DFT results

r²SCAN+rVV10 gives adsorbed MoOCl4 on clean RuAl(110) (non-dissociative adsorption, θ = 1.00 nm⁻²) (remark: at best metastable, as a reacted form is lower in r2SCAN+rVV10) a length of the shortest adsorbate-to-surface Mo-Ru bond of 2.78 angstrom, a length of the shortest adsorbate-to-surface Mo-Al bond of 2.63 angstrom, a length of the shortest adsorbate-to-surface Cl-Ru bond of 2.43 angstrom, a length of the shortest adsorbate-to-surface O-Ru bond of 2.06 angstrom, a length of the shortest adsorbate-to-surface O-Al bond of 1.89 angstrom and a largest change in Mo–Cl bond distance upon adsorption of 0.361 angstrom.